DFT results

tetragonal Pt5Zr3 [P4/mmm], Hf on the Zr site (Hf_Zr) (14-fold site), 1 in 12 / r2SCAN meta-GGA / lattice constant a: 3.496 Å / lattice constant c: 11.63 Å / mean distance from the doped site to its 14 nearest neighbours: 3.053 Å / change in volume per atom: -0.157 %
triclinic AlIn4BP4As2 [P1] / DFT-LDA (remark: doubtful: it includes the strain energy of another functional's geometry) / energy of formation: -0.18 eV/atom
Hf2CSb [R-3m], (11-20) surface, 10.1 Å film / SOGGA / work function: 4.05 eV
rhombohedral dizirconium carbide(11-20) surface [R-3m], 6.6 Å film / MS0 / density of states within about 0.2 eV of the Fermi level: 0.893 states/eV per atom
rhombohedral In4CuPt2(10-11) surface [R-3m], 11.0 Å film / BEEF-vdW / density of states within about 0.2 eV of the Fermi level: 0.414 states/eV per atom
CoNi2Ga6 [P-3m1] / HSE06 hybrid DFT / density of states within about 0.2 eV of the Fermi level: 0.378 states/eV per atom
triclinic Y6As2Sb3Bi [P-1], neutral vacant Y site (Va_Y) (next to 2 As, 1 Bi and 3 Sb), 36-atom cell, from the pure elements / r2SCAN+D3(BJ)+SOC (remark: doubtful: it includes the strain energy of another functional's geometry) / defect formation energy: 5.44 eV
orthorhombic Sc2YLaO6(010) surface [Pmn2_1], 11.5 Å film / r2SCAN meta-GGA / ionization energy: 5.79 eV